1. CrP2N5 (P-1): HSE06+D3 net spin moment 0.0 μB per atom
2. FeSi3 (P4/nmm): r²SCAN (remark: the magnetic order is undecided) net spin moment 0.0 μB per atom
3. WCu (#227): r²SCAN net spin moment 0.0 μB per atom
4. LuVO3 perovskite: r2SCANh net spin moment 0.4 μB per atom
5. TcClF3 (#7): r2SCAN+rVV10 net spin moment 0.0 μB per atom
6. MgGa2SnO6 (#2): r²SCAN net spin moment 0.0 μB per atom
7. InAl3O6 (#15): HSE net spin moment 0.0 μB per atom
8. Zn2ZrTiTe6 (#6): r2SCAN+rVV10 net spin moment 0.0 μB per atom
9. Mn3Ni (P-4m2): r²SCAN (remark: the magnetic order is undecided) net spin moment 0.0 μB per atom
10. Sb(TeO3)Cl (#155): r²SCAN net spin moment 0.0 μB per atom
11. calcium acetylide (#166): r²SCAN net spin moment 0.0 μB per atom
12. Rh3F4 (#143): r²SCAN (remark: the magnetic order is undecided) net spin moment 0.0 μB per atom
13. MgTe (Fm-3m): r2SCAN+rVV10 net spin moment 0.0 μB per atom
14. trimanganese silicide (#194): r²SCAN net spin moment 0.6 μB per atom
15. copper monoselenide (#166): r2SCAN+rVV10 net spin moment 0.0 μB per atom
16. In3SbS4 (Pnma): r²SCAN net spin moment 0.0 μB per atom